First-principles data

PBEsol gives a neutral manganese-on-zinc antisite defect in Mn2ZnC (P63/mmc, no. 194) (32 atoms/cell) a N(E) within ~0.4 eV of EF of 0.828 states/eV per atom, a DOS spin polarization near EF of 13.65 % and a total spin magnetic moment of the cell of 31.77 μ_B.
r2SCAN+SOC gives a vanadium-for-aluminum substitution (site 1 of 3) in WAl5 (P6322, no. 182) (1 of 40 replaced) a N(E) within ~0.4 eV of EF of 0.245 states/eV per atom.